Formula & Symmetry & System & Method & Strain energy per atom [meV atom⁻¹] & ⟨σ$_{∥}$⟩ (tension positive) [GPa] \\
\hline
PtFeCo3Ni3 & P4mm & -1.5% biaxial strain in the (001) plane & EAM (force field) & 2.239 & -2.237 \\